Calculations on the C–Mg complex (C_O–Mg_Hf) in monoclinic HfO₂ (charge 0, spin 1, on the O site with 3 Hf at a mean 2.08 Å, about C1 symmetry, nucleus: Mg with 6 O at 1.99 to 2.31 Å and 1 C at 2.36 Å, part of the defect, 2.36 Å from the atom with the most spin) with PBEsol on HSE06 geometries (remark: the ground state is unsure) yield a net spin within the atom's Voronoi cell of 0.027 electrons.